Computed values

PET-OMAD-S (machine-learned potential) run on HfZr₂N₃ (P-3m1, trigonal) finished: C44 = 187.1 GPa, ν_VRH = 0.263, v_L (polycrystal) = 6.769 km/s, transverse elastic wave velocity in the polycrystal = 3.842 km/s, θ_D^el = 561.0 K
WC run on Co₂Pt₂PdNi (C2/m, monoclinic), (001) biaxial strain, ε = +0.5% finished: mean density of states in a window of roughly ±0.2 eV centred on E_F = 1.107 states/eV per atom, spin polarization P close to the Fermi level = -59.01 %, largest local spin magnetic moment μ_spin = 1.968 Bohr magnetons
MS2 run on MnPd2Cu (Fm-3m) finished: net magnetization = 1.14 μ_B/atom
r2SCAN+rVV10 run on ScGe₂SbTe₅ (P3m1, trigonal) finished: calculated E_g^dir = 0.357 eV